{"compound": "clean Ru(0001)", "system": "reaction Hf(NEtMe)4 → C12H31HfN4* + H* (by C-H scission; Hf(NEtMe)4 = tetrakis(ethylmethylamido)hafnium) at a full inhibitor layer of trimethoxy(propyl)silane (bound by Si(nPr)(OMe)3 → SiC6H15O3* + ½ H2; 1.9 per nm²), less one molecule per cell,, surface cell area 1.57 nm², p = 10 Pa", "method": "transition-state theory on optB88-vdW//r²SCAN+rVV10", "remark": "not checked against measurements; with estimated vibrations", "Arrhenius activation energy of the reaction from the adsorbed state (250 °C) [eV]": 1.10, "log10 of the rate constant of the reaction from the adsorbed state in s⁻¹ (250 °C)": 2.5, "log10 of the reverse rate constant in s⁻¹ (250 °C)": 5.1, "log10 of the reaction probability per collision (250 °C)": -2.9}
{"compound": "thiospinel CuIr2S4", "system": "r2SCAN-relaxed structure", "method": "PBEsol", "mean Fermi velocity [×10⁵ m/s]": 2.61}
{"compound": "hydrogenated amorphous silicon nitride (SiN:H) with 20% H (modelled as Si44N62H26)", "system": "one CH4 molecule", "method": "r²SCAN on r²SCAN+rVV10 geometries", "remark": "not checked against measurements; the glass is a bond-switching model", "solution energy at the lowest site (from the free gas, negative if bound, median over 5 cells) [eV]": 0.62}
{"compound": "gas-phase reaction SeClI → SeCl + I", "method": "ωB97M-V//PBE0-D3(BJ)", "remark": "spin-orbit coupling is treated only roughly", "bond dissociation enthalpy at 298 K [kJ/mol]": 141.6, "Gibbs energy of reaction at 298 K and 1 bar [kJ/mol]": 110, "Gibbs energy of reaction at 500 K and 1 bar [kJ/mol]": 88, "Gibbs energy of reaction at 700 K and 1 bar [kJ/mol]": 66}
{"compound": "amorphous InGaZnO_x (In/Ga/Zn molar ratio 5/1/6)", "system": "Ga atom (neighbours O at 1.77, 1.82 and 1.83 Å; H at 1.67 Å; nearest metal Zn at 2.86 Å; 1.67 Å from the defect) at an O vacancy holding one H (charge -1; as H on metal; the missing O was bonded to 1 In, 1 Ga and 2 Zn; nearest metals Zn at 1.9 Å, Ga at 1.9 Å, In at 2.2 Å, Zn at 2.3 Å and Zn at 3.4 Å)", "method": "r2SCAN", "remark": "not checked against measurements; a learned potential made the glass; it may ionize in a larger cell; metals trap two of the electrons, and in HSE06 such forms are almost never as stable as charge +1; without the cell's charged background, about 0.2 eV higher per unit of positive charge; with the core hole its sign may differ", "initial-state Ga 1s binding-energy shift (relative to its element's mean in the defect-free film) [eV]": 0.07, "initial-state Ga 1s binding-energy shift (relative to the same atom without the defect) [eV]": 0.24}
{"compound": "HF-covered Si(100), 3.4 molecules/nm² adsorbed on the clean p(2×2) buckled-dimer reconstruction", "system": "removal of one surface atom as SiF(g), simulation cell with a 1.18 nm² cross-section parallel to the surface", "method": "rev-vdW-DF2//r²SCAN+rVV10", "remark": "not checked against measurements; an upper bound", "removal energy (at the easiest site found, with any ligands taken from the surface) [eV]": 5.75}
{"compound": "fully strained (unrelaxed in-plane) epitaxial Rh layer on Mo(110)", "method": "RPBE", "remark": "the same calculation in r2SCAN+rVV10 missed its lab check on wetting", "energy per atom to add monolayer 1 from the unstrained bulk metal (negative if it wets) [eV]": -0.65, "energy per atom to add monolayer 2 from the unstrained bulk metal [eV]": 0.44, "energy per atom to add monolayer 3 from the unstrained bulk metal [eV]": 0.17, "change in surface energy from the first monolayer, against the bulk metal [J/m²]": -1.45, "binding energy per atom of the first monolayer against free atoms (positive if bound) [eV]": 5.63, "energy per atom to bury the first monolayer under the substrate's top layer [eV]": 0.70}
{"compound": "iPrOH adsorbed on fluorinated monoclinic HfO2(-111), with 18.3 F per nm²", "system": "coverage 0.76 per nm², intact", "method": "ωB97M-V//r²SCAN+rVV10", "remark": "not checked against measurements; the surface is metastable, as it has a lower form; a bond of the surface opens", "adsorption energy (negative if bound) [eV]": -1.55}
{"compound": "added Re atom in a-WN", "system": "inserted into the largest voids, then relaxed, average over sites", "method": "r2SCAN", "remark": "a learned potential made the glass", "Bader charge of Re (at rest) [e]": 0.79, "Bader volume of Re (at rest) [Å³]": 14.6, "magnetic moment of Re (at rest) [μB]": 0.0, "distance from Re to its nearest atom (at rest) [Å]": 2.03}
{"compound": "zirconium monosilicide (ZrSi)", "space_group": "#63", "system": "0.2 at% Si above stoichiometry", "method": "r²SCAN + transition-state theory with r²SCAN vibrations", "remark": "this method missed its lab check on diffusion in compounds; a lower path may exist", "Arrhenius activation energy at 300 °C of the net-transport (not tracer) diffusivity of whole formula units (along b) [eV]": 5.43, "log10 of the net-transport (not tracer) diffusivity of whole formula units in cm²/s at 100 °C (along b)": -74.3, "log10 of the net-transport (not tracer) diffusivity of whole formula units in cm²/s at 300 °C (along b)": -48.8, "log10 of the net-transport (not tracer) diffusivity of whole formula units in cm²/s at 400 °C (along b)": -41.7, "prefactor of the net-transport (not tracer) diffusivity of whole formula units (along b) [cm²/s]": 0.08, "activation volume of the net-transport (not tracer) diffusivity of whole formula units (along b) [atomic volumes]": 1.46}
{"compound": "added Cu atom in a-Ga2O3", "system": "charge +2 e, most stable site in each amorphous cell, cell-averaged", "method": "r2SCAN", "remark": "a learned potential made the glass", "Bader charge of Cu [e]": 1.15, "net spin moment [μB]": 1}
{"compound": "gas-phase dissociative ionization e⁻ + SrCp2 → SrCp + Cp⁺ + 2 e⁻", "method": "PBE0-D3(BJ)//ωB97X-D3(BJ)", "remark": "not checked against measurements", "thermochemical threshold energy at 0 K [eV]": 11.95}